Calculated properties

perovskite compound BaZrO3, (001) film at +3% biaxial strain, space group Ima2, pseudocubic axes a ≤ b, single domain at 0 K and fixed strain by DFT (PBEsol) (remark: not checked against measurements; functionals disagree on how polar it is; the cell is polar, so this may be a frozen ferroelectric's response) => isotropic average of the static dielectric tensor 130, total (electronic + ionic) out-of-plane dielectric constant 40.6, static k-value in the a direction 175, static εr along b 175, static permittivity parallel to the c axis 40.6
clean TiN(100), reaction [C6H5N]H* + Ru(EtCp)(dmpd) → [C6H5N]Ru(EtCp)* + Hdmpd (Ru(EtCp)(dmpd) = (2,4-dimethylpentadienyl)(ethylcyclopentadienyl)ruthenium) at a full inhibitor layer of aniline (bound by aniline → C6H6N* + ½ H2; 4.5 per nm²), supercell area of 1.78 nm² by r2SCAN+rVV10 (remark: not checked against measurements; from a constrained structure, not a true saddle; its electronic state is in doubt) => ETS − EIS, with the adsorbed state as initial state (IS) 7.18 eV
one cadmium atom on a suspended hexagonal BN single layer containing a double vacancy by rev-vdW-DF2 on r2SCAN+rVV10 geometries (remark: not checked against measurements; leaving the opening costs more) => energy barrier for passing through the monolayer from the landing site 0.04 eV
a-In–Ga–Zn–O with cation ratio In:Ga:Zn = 1:3:2, Ga atom (bonded to 4 O at 1.84 to 1.88 Å), sample 7, generated by quenching, no defect introduced by HSE06 on r2SCAN geometries (remark: such values missed their lab check; a learned potential made the glass) => ⁷¹Ga C_Q -17.5 MHz
SiO2 in non-crystalline form, reaction Si-O + HF → Si-F + H-O of one molecule with one Si-O bond, scission of a representative 1.63 Å bond, with 4 O around the attacked silicon and 2 Si subtending 128° at the leaving oxygen by transition-state theory on r2SCAN+rVV10 (remark: not checked against measurements; a learned potential made the glass; no tunnelling or back reaction) => lg A at 25 °C (prefactor A in s⁻¹, incl. ZPVE contribution) 12.6, log₁₀ k (k in s⁻¹, from the reactant complex, 400 °C) 2.6, log₁₀ k_eff (effective rate per bond in s⁻¹, equilibrium with 1 bar gas, 400 °C) -0.8, lg A at 400 °C (prefactor A in s⁻¹, incl. ZPVE contribution) 11.9, log₁₀ k (k in s⁻¹, from the reactant complex, 900 °C) 6.3, log₁₀ k_eff (effective rate per bond in s⁻¹, equilibrium with 1 bar gas, 900 °C) 1.8
am-InGaZnO4, O atom (bonded to 1 In, 1 Ga and 2 Zn; 2.78 Å from the defect) at an O vacancy holding one H (charge -1; as H on metal; the missing O was bonded to 1 In and 3 Zn; nearest metals In at 1.4 Å, Zn at 2.2 Å, Zn at 2.4 Å, Zn at 3.0 Å and In at 3.2 Å) by r2SCAN meta-GGA (remark: not checked against measurements; a learned potential made the glass; metals trap two of the electrons, and in HSE06 such forms are almost never as stable as charge +1; includes a lasting rearrangement of the glass; without the cell's charged background, about 0.2 eV higher per unit of positive charge; with the core hole its sign may differ) => initial-state ΔBE(O 1s) vs. the O mean in the defect-free film 0.04 eV, O 1s binding energy shift in the initial-state approximation, relative to the same atom without the defect -0.13 eV
gas-phase ligand-exchange TS for BCl3 + BH3 → BHCl2 + BH2Cl, reaction step 1 of 2 on the singlet potential energy surface by ωB97X-D3(BJ) => imaginary-mode wavenumber (magnitude) 212 cm⁻¹, sum of Hirshfeld charges on the atoms of the first reactant 0.15 e
gas-phase reaction Ru(C6H6) + C6H5OH → RuH(OC6H5)(C6H6), second reactant: a molecular model of a phenolic hydroxyl; surface modeled: an oxidised carbon mask, or a resist by r2SCAN-D4//ωB97X-D3(BJ) (ωB97X-V for some structures) (remark: not checked against measurements; another of the model's groups binds in the highest saddle, which may lie too low) => activation enthalpy at 298 K relative to the separated reactants on the singlet surface -88.4 kJ/mol
H-terminated Si(111) (one H per surface Si) after addition of 2.6 HCl per nm², recoil ejection of SiCl3 from the surface, 1.15 nm² cell, 0 K, one simulation of a 4.052 eV kick along the outward normal to the whole SiCl3 unit, which is anchored by 1 Si-Si bond and whose Si sits 0.82 Å below the top atom by r2SCAN molecular dynamics => displacement of the most displaced slab atom as the departing SiCl3 clears the surface 0.42 angstrom
a-Al2O3 (7.2 OH/nm²), reaction GeH4 → GeH3* + H* (with the H going to the surface's O), supercell area of 1.11 nm² by rev-vdW-DF2//r2SCAN+rVV10 (remark: r2SCAN+rVV10 missed its lab check on barriers; includes a surface proton's move; one patch of a glass that a learned potential made; the slab has a lower form) => ETS − EIS, with the adsorbed state as initial state (IS) 1.44 eV
Ge-doped monoclinic ZrO2 (P21/c) with 6.25% of cation sites substituted, 0% biaxial strain relative to the polar phase's (111) plane, lowest-energy orientation for this phase, one Zr30Ge2O64 SQS cell by DFT (PBEsol) (remark: not checked against measurements; the monoclinic phase is strongly distorted) => energy referenced to the polar Pca21 film 12.7 meV per formula unit
CH2CH2CH2CHCH ring adsorbed on Al/Co-terminated CoAl(110) by detailed balance with unit sticking on rev-vdW-DF2 (remark: this method missed its lab check on binding energies) => log10 of the rate constant for desorption in s⁻¹ at 200 °C 3.4, log10 of the rate constant for desorption in s⁻¹ at 300 °C 5.9, log10 of the rate constant for desorption in s⁻¹ at 400 °C 7.6